r2SCAN run on Hf1 Mo1 P1 (space group P4/nmm, no. 129) finished: calculated density = 9.83 g/cm3, energy relative to the most stable decomposition products = 320 meV atom⁻¹, E_coh = 5.84 eV/atom, electronic density of states at the Fermi level N(E_F) = 0.33 per eV per atom
r2SCAN run on Co5 Ga2 Mn1 (space group P4/mmm, no. 123) finished: calculated density = 8.79 g/cm3, energy relative to the most stable decomposition products = -24 meV atom⁻¹, E_coh = 4.26 eV/atom, electronic density of states at the Fermi level N(E_F) = 0.39 per eV per atom
r2SCAN run on Zr2NiGe2 (space group C2/m) finished: calculated density = 7.61 g/cm3, energy relative to the most stable decomposition products = 18 meV atom⁻¹, E_coh = 5.59 eV/atom, electronic density of states at the Fermi level N(E_F) = 0.57 per eV per atom
r2SCAN run on Magnéli phase V₈O₁₅ finished: calculated density = 4.71 g/cm3, energy relative to the most stable decomposition products = 1 meV atom⁻¹, E_coh = 6.13 eV/atom, electronic density of states at the Fermi level N(E_F) = 0.27 per eV per atom
r2SCAN run on C5 Zr8 (space group R3̄m, no. 166), no spin finished: calculated density = 6.27 g/cm3, E_coh = 7.26 eV/atom, electronic density of states at the Fermi level N(E_F) = 0.299 per eV per atom
r2SCAN run on Hf2 N1 Zn1 (space group Cmcm, no. 63) finished: calculated density = 12.14 g/cm3, energy relative to the most stable decomposition products = 39 meV atom⁻¹, electronic density of states at the Fermi level N(E_F) = 0.39 per eV per atom
r2SCAN run on B2 O5 Sr1 Zn1 (space group C2, no. 5) finished: calculated density = 3.97 g/cm3, energy relative to the most stable decomposition products = 23 meV atom⁻¹, E_coh = 5.93 eV/atom
r2SCAN run on Y2CuAu (space group P21/m) finished: calculated density = 8.00 g/cm3, energy relative to the most stable decomposition products = 4 meV atom⁻¹, E_coh = 4.49 eV/atom, electronic density of states at the Fermi level N(E_F) = 0.74 per eV per atom